rev-vdW-DF2 run on reaction Ni(acac)2* → Ni(CH3C(O)CHC(CH2)O)(acac)* + H* on Al-terminated NiAl(100), acac: acetylacetonate (remark: this method missed its lab check) finished: energy barrier for the surface reaction from the adsorbed initial state = 0.84 eV, E_TS relative to the gas-phase reactant = -5.86 eV
HSE06 (partly with r2SCAN force constants) + T-matrix and Boltzmann transport run on monoclinic ZrO2 (P21/c), vacancy on Zr's site, charge -4, no free-carrier scattering, 1e20 defects/cm³ (remark: the same calculation in r2SCAN missed its lab check on dopants that give free carriers; the defect's scattering is probably a little low; the change in the bonds probably reaches beyond the atoms calculated; the host's anharmonic force constants fit less well than usual; a lower structure may have been missed; this charge state may not be the stable one) finished: average inverse relaxation time for phonon-defect scattering at 1.5 THz = 17 ns⁻¹, average inverse relaxation time for phonon-defect scattering at 2 THz = 63 ns⁻¹
r2SCAN on r2SCAN+rVV10 geometries run on bare Ta(110), surface Ta atom (bonded to 10 Ta, and to Si of the adsorbate; 0.1 Å above the adsorbate-free surface's top heavy atom) beside reacted SiH3(NiPr2) (split into C6H14NSi (on Ta) and 3 × H (on Ta)), coverage 0.81 per nm² (remark: other products may be lower) finished: Ta Bader charge (ground state) = 0.11 e, net Bader charge of the core-ionized tantalum atom, core-hole charge included = -0.61 e
optB88-vdW//rev-vdW-DF2 run on the reaction RuO4* → RuO3* + O* on Ru(10-15) precovered with 14.8 H per nm², 1.35 nm² cell (remark: the same calculation in rev-vdW-DF2 missed its lab check on clean surfaces' barriers; the layer rearranges into a higher form than its reference, and a lower one may exist; the layer has a lower arrangement that the search missed; further bonds break past the saddle) finished: energy barrier for the surface reaction from the adsorbed initial state = 0.32 eV